First-principles data

ZnO in F-43m, +3% biaxial strain in the (111) plane by GW (G0W0 from PBE) -> calculated VBM–CBM gap 1.59 eV; vs measured: unstrained ZnO (zinc blende, F-43m): band gap 3.27 eV
TiWIrAl in F$\bar{4}$3m, No. 216 by PET-MAD-S 1.6 (machine-learned potential) -> ΔH$_{f}$ -0.36 eV/atom